crystal & space group & system & theory & remark & result \\
\hline
trigonal PbCdSTe & P3m1 & - & AFQMC & - & cohesive energy per atom 2.868 eV atom⁻¹ \\
trigonal Re3S5Se & P3m1 & - & r2SCAN+D3(BJ)-ATM & - & D(E) averaged from about 0.2 eV below to about 0.2 eV above E_F 0.875 states/eV per atom \\
Ruddlesden-Popper Sr3Fe2O6 & I4/mmm & +3% shear strain between [001] and [110] & HISS & not the ground state & magnetic moment 0.91 μB/atom \\
trigonal RbPdO6Br & P312 & same cell size and shape as CsPdO6Br & HSE06 & - & calculated electronic band gap 3.21 eV \\
cubic intermetallic TiIrZn2 & F-43m & - & LDA & - & mean atomic volume 13.6 Å³ per atom \\
monoclinic Sc2InAlGaN5 & Cm & - & SCAN+rVV10 & - & mean atomic volume 10.6 Å³ per atom \\
hexagonal NaGeAs & P6_3mc & same cell size and shape as NaGeP & M11-L & - & calculated electronic band gap 1.05 eV \\
trigonal In3AlAs4 (indium aluminum arsenide) & P3m1 & +0.75% biaxial strain parallel to (0001) & r2SCAN & - & strain energy per atom 1.255 meV/atom; average in-plane stress (tensile positive) 0.978 GPa \\